IrCaB (space group No. 12); TASK; DOS within ~0.4 eV of E_F 0.229 states/eV per atom
BiAu₂Mg (110) surface (space group No. 123), thickness t = 12.1 Å; r²SCAN (remark: doubtful); DOS within ~0.2 eV of E_F 0.305 states/eV per atom
KAs₄O₆Br (space group No. 191), neutral interstitial Br, 36 atoms per supercell; r2SCAN+rVV10; M_tot per cell 1 Bohr magnetons; max. atomic spin moment m_s 0.390 Bohr magnetons
CoRhNi4Al8 (space group P2/m); PET-OMat-S (machine-learned potential); bulk elastic modulus 137 GPa
VBiZn₂O₆ (space group No. 2), As substituting for O (site 1 of 6), 1/24 substitution; r2SCAN+D3(BJ)-ATM; calculated energy gap between occupied and unoccupied states 0.585 eV
AlAgAuY (space group No. 216), neutral Y-on-Au antisite defect, 32 atoms per supercell; r²SCAN; DOS within ~0.4 eV of E_F 0.369 states/eV per atom
PdMo₂V₃ (space group No. 123), neutral Mo-on-vanadium antisite defect (next to 4 Mo, 4 Pd and 6 V), 24 atoms per supercell; r²SCAN; average outward displacement of the defect's nearest neighbors 0.031 angstrom; greatest distance moved by any host atom 0.148 angstrom
TiCl₂I (space group No. 63); r2SCAN+D3(BJ) (remark: doubtful: the cell's symmetry or starting geometry may have kept it from a lower structure); DOS within ~0.4 eV of E_F 0.632 states/eV per atom; degree of spin polarisation around E_F 29.19 %; max. atomic spin moment m_s 0.145 Bohr magnetons